{"compound": "Ge1 Ni1 Pt1 Si1", "space_group": "P21/m", "method": "PBEsol", "average distance from the Ni site to its 10 nearest neighbors [Å]": 2.596}